Formula  Symmetry  Method  Result  experimental value
C2 Mo2 Ta1  #164  r2SCAN  density 11.11 g cm⁻³; energy above the lowest-energy combination of other phases 4 meV atom⁻¹; cohesive energy per atom 7.24 eV/atom; N(EF) 0.23 per eV per atom  -
bismuth niobate  #173  r2SCAN  density 5.48 g cm⁻³; energy above the lowest-energy combination of other phases 170 meV atom⁻¹; cohesive energy per atom 5.48 eV/atom  BiNbO4 (phase not stated): density = 7.297 g/cm³ (from XRD lattice parameters)
Cd2 Cu4 Hf2 Ni3 Zn1  #36  r²SCAN+rVV10  density 10.84 g cm⁻³; cohesive energy per atom 4.31 eV/atom; N(EF) 0.596 per eV per atom  -
Co16 Fe1 Mn7 Si8  #225  r2SCAN  density 7.66 g cm⁻³; energy above the lowest-energy combination of other phases -1 meV atom⁻¹; cohesive energy per atom 4.87 eV/atom; N(EF) 0.24 per eV per atom  -
Mg1 Mn2 Te3  #129  r²SCAN+rVV10  density 5.15 g cm⁻³; energy above the lowest-energy combination of other phases 28 meV atom⁻¹; cohesive energy per atom 3.40 eV/atom  -
Sc3Ga2  Immm  r2SCAN  density 4.40 g cm⁻³; energy above the lowest-energy combination of other phases 79 meV atom⁻¹; cohesive energy per atom 4.12 eV/atom; N(EF) 0.48 per eV per atom  -
Ba1 Fe1 K1 O4 Zn1  #2  r2SCAN  density 4.76 g cm⁻³; energy above the lowest-energy combination of other phases 65 meV atom⁻¹; cohesive energy per atom 4.52 eV/atom  -
Ni1 Ti1 W2  #25  r2SCAN  density 13.32 g cm⁻³; energy above the lowest-energy combination of other phases 82 meV atom⁻¹; cohesive energy per atom 6.46 eV/atom; N(EF) 0.65 per eV per atom  -